Simulation summary

gas-phase reaction GaEt3 → GaHEt2 + C2H4; CCSD(T)//PBE0-D3(BJ) (remark: the same calculation in ωB97M-V missed its lab check); activation enthalpy at 298 K (one step): 139.4 kJ/mol
low-density amorphous InGaZnO4 (5.53 g/cm³), In atom (bonded to 5 O; to 6 O without the defect; 2.55 Å from the defect) at interstitial H (charge +1; as a hydroxyl; nearest metals Zn at 2.3 Å, Zn at 2.4 Å, In at 2.5 Å, Ga at 2.7 Å and Ga at 3.4 Å); r2SCAN (remark: such values missed their lab check, which had only other elements; a learned potential made the glass); quadrupole coupling C_Q of ¹¹⁵In: 104 MHz; field-gradient asymmetry η: 0.22
interface between Si4O5N2 and Si(001), Si dangling bond (backed by three Si, a centre of the Pb family) with N in place of the Si near the interface, 0.9 Å into the Si from interface 1; r2SCAN (remark: one site in one model; not checked against measurements); passivation reaction energy (negative if exothermic) exchanging atoms with N2 molecules and Si (Fermi level at mid-gap of Si): -1.34 eV
(CH3)2NNH2* dissociation to CH3N(CH2)NH2* + H* at the (111) surface of copper; harmonic transition-state theory on optB88-vdW//rev-vdW-DF2 (remark: the same calculation in rev-vdW-DF2 missed its lab check on barriers); log10 of the forward rate constant in s⁻¹ (200 °C): 1.9; log10 of the forward rate constant in s⁻¹ (300 °C): 3.9; log10 of the forward rate constant in s⁻¹ (400 °C): 5.3; log10 of the backward rate constant in s⁻¹ (300 °C, per site at unit coverages): 9.2; log10 of the reaction probability per collision from the gas (300 °C): -5.7
Ru(0001) with one hcp-bound O atom per four top-layer Ru atoms (2×2 periodicity), surface Ru atom (bonded to H and 9 Ru; 1.2 Å below the adsorbate-free surface's top heavy atom; one of 3 alike) beside intact adsorbed AlEt3, coverage 0.99 per nm²; RPBE ΔSCF on r2SCAN+rVV10 geometries (remark: its lab check passed, but had no case like this); core-level Ru 3d5/2 binding energy (from the Fermi level, calibrated to one measured line): 279.60 eV; core-level Ru 3d5/2 binding-energy shift (relative to the substrate's own line): -0.40 eV
HF + GeF3(SiH3) reaction yielding GeF4 + SiH4 in water, undissociated molecules at 1 mol/L in pure water, no explicit solvent; LC-ωPBE-D3(BJ)/SMD//B3LYP-D4 (remark: checked against only a few measurements; the continuum hydrates HF too weakly); Gibbs energy of reaction at 25 °C: 12.8 kJ/mol
the reaction cyclo[C(CH2CH3)(SiCl3)CHCHCHCH]* → cyclo[C(CH2CH3)(SiCl2)CHCHCHCH]* + Cl* on Si-terminated IrSi(011) (axes b < a < c); rev-vdW-DF2; Si-Cl distance in the transition state (breaking bond): 3.01 Å; magnitude of the transition state's imaginary frequency (rigid slab): 68 cm-1; net Bader charge on the adsorbate in the transition state: -1.67 e; zero-point correction to the forward barrier: -0.06 eV
a-Ta2O5 with an OH site density of 4.7 sites/nm², reaction O-[C4H12NSi]* + MoCl5 → O-MoCl4* + [C4H12NSi]Cl at a full inhibitor layer of bis(dimethylamino)dimethylsilane (bound by SiMe2(NMe2)2 + H* → SiC4H12N* + C2H7N; 3.1 per nm²), less one molecule per cell,, 1.27 nm² cell; rev-vdW-DF2//r2SCAN+rVV10 (remark: not checked against measurements; an unconfirmed saddle; one patch of a glass that a learned potential made; other bonds change too; the adsorbed precursor is ionized, so this holds only at about one per cell; the slab has a lower form); activation barrier (from the adsorbed state): 1.64 eV